Q: What does BEEF-vdW on rev-vdW-DF2 geometries give for an ordered monolayer of the carboxylic acid C11H5F17O2 (R-COOH → RCOO* + H*, R = 1H,1H,2H,2H-perfluorodecyl, H* on a surface anion) on clean monoclinic HfO2(001) (3.79 molecules/nm², 1 per cell) (remark: not checked against measurements; includes a rearrangement of the surface)?
A: The monolayer formation energy per molecule from the uncoated substrate and the vapor (negative values favorable) is -2.62 eV.

Q: What does optB88-vdW on rev-vdW-DF2 geometries give for an ordered monolayer of the sulfonic acid C10H5F17O3S (R-SO3H → RSO3* + H*, R = 1H,1H,2H,2H-perfluorodecyl, H* on a surface anion) on bare (0001) surface of α-Al2O3 (2.04 molecules/nm², 2 per cell) (remark: not checked against measurements; a surface atom has sunk, which raises the work function, and another form may be as low)?
A: The monolayer formation energy per molecule from the uncoated substrate and the vapor (negative values favorable) is -4.19 eV.

Task: estimate the optB88-vdW on rev-vdW-DF2 geometries result for an ordered monolayer of the carboxylic acid C5H10O2 (R-COOH → RCOO* + ½ H2, R = butyl) on unmodified copper (100) (4.51 molecules/nm², 2 per cell) (remark: not checked against measurements).
Answer: monolayer formation energy per molecule from the uncoated substrate and the vapor (negative values favorable) -1.43 eV

Q: What does rev-vdW-DF2 give for an ordered monolayer of the sulfonic acid C6H6O3S (R-SO3H → RSO3* + ½ H2, R = phenyl) on unmodified tungsten (110) (3.54 molecules/nm², 1 per cell) (remark: not checked against measurements)?
A: The monolayer formation energy per molecule from the uncoated substrate and the vapor (negative values favorable) is -2.65 eV, the monolayer formation energy per unit area from the uncoated surface and the gas (negative if favourable) is -9.4 eV/nm² and the Φ_bare is 5.09 eV.